Simulation summary

At the r2SCAN meta-GGA level, a substitutional Sb impurity at the Te site (SbTe) (4-fold site) in Ti4SnTe8 (#166) (1 in every 16 substituted) shows a unit-cell parameter a of 7.699 Å, a c of 22.82 Å, an average distance from the dopant site to its 4 nearest neighbors of 2.806 Å and a relative change in mean atomic volume of -0.142 %.